Calculated properties

r²SCAN predicts that R3m InGaZnO₄ with 25% of the Ga atoms replaced by Sb (3.1×10²¹ cm⁻³) (crystalline, separate Ga and Zn layers, periodic dopants (q = 0, site sym. m), undoped r2SCAN cell, w/o SOC) (remark: not checked against measurements) has a dopant-induced energy shift of the lowest-lying state split from the valence-band edge of -0.143 eV, a spectral weight (SW) of the lowest of the levels split from the top of the valence band of 7 %, a doping-induced shift of the second-lowest sublevel of the split valence band edge of -0.068 eV, a spectral weight carried by the second-lowest component of the split valence band maximum of 36 %, a ΔE on doping of the third-lowest level into which the VB edge splits of -0.002 eV and a spectral weight of the third-lowest level of the split top of the valence band of 43 %.
PBE0-D3(BJ)//ωB97X-D3(BJ) gives the protonolysis reaction HfI₄ + (CH₃)₃CNH₂ → Hf((CH₃)₃CNH)I3 + HI in the gas phase (remark: the same calculation in ωB97M-V missed its lab check on activation energies; the saddle lies below the separated products) a Δ‡H at 298 K (singlet PES, referenced to separated reactants) of 45.1 kJ/mol.
r²SCAN predicts that an O atom (neighbours In at 2.17 Å (which has 5 O), In at 2.27 Å (5 O), In at 2.28 Å (6 O), In at 2.39 Å (5 O); 2.44 Å from the defect) at interstitial H (charge -1; as H on metal; nearest metals In at 1.8 Å, In at 2.1 Å, In at 2.8 Å, In at 2.9 Å and In at 3.5 Å) in amorphous In-Ga oxide (In:Ga = 3:1) (remark: not checked against measurements; a learned potential made the glass; usually not the lowest form at this charge; without the cell's charged background, about 0.2 eV higher per unit of positive charge; with the core hole its sign may differ) has an O 1s BE shift (initial state only) vs. mean O BE of the defect-free film of 0.04 eV and a defect-induced initial-state shift in the O 1s binding energy of the same atom of -0.23 eV.
r²SCAN predicts that an O atom (bonded to 4 Zn; 3.16 Å from the defect) at an O vacancy holding one H (charge +1; as H on metal; the missing O was bonded to 5 Zn; nearest metals Zn at 2.1 Å, Zn at 2.1 Å, Zn at 2.4 Å, Zn at 2.4 Å and Zn at 2.8 Å) in Ga-Zn-O in the amorphous phase (Ga:Zn at. ratio 1:5) (remark: such values missed their lab check; a learned potential made the glass) has a NQCC C_Q for ¹⁷O of -1.54 MHz and an asymmetry parameter η of the electric field gradient tensor of 0.26.